1. cyclo[C(CH₂CH₃)(SiI₃)CHCHCHCH] adsorbed on Ni/Si-terminated NiSi(010) (axes b < a < c): rev-vdW-DF2 nearest surface Si distance from adsorbate C 1.93 Å, nearest surface Ni distance from adsorbate C 2.15 Å, longest C-C bond length in the adsorbate 1.55 Å, adsorbate C–Si bond length 2.00 Å, adsorbate Si–I bond length 2.48 Å